{"formula": "AgCu2AsS4", "sg": "I-42m", "case": "Mo-on-As substitution", "xc": "r2SCAN with HSE06 band edges", "donor level (0/1+) above Ev [eV]": 0.72, "donor ionization energy (0/1+) [eV]": 0.48, "acceptor ionization energy (1-/0) [eV]": 1.11, "acceptor level (1-/0) below Ec [eV]": 0.09}